First-principles data

Task: estimate the r²SCAN+D3(BJ) result for HfZrI4Cl2 (C2) (+2% biaxial strain in the (001) plane).
Answer: distance from hafnium to the furthest atom in its first coordination sphere 2.509 angstrom and strain perpendicular to the (001) plane -0.242 %

Task: estimate the r2SCAN meta-GGA result for B3 Co6 Ge1 Hf3 Si2 (Fmm2) (-1.5% biaxial strain in the (001) plane).
Answer: distance from hafnium to the furthest atom in its first coordination sphere 3.093 angstrom and strain perpendicular to the (001) plane 1.331 %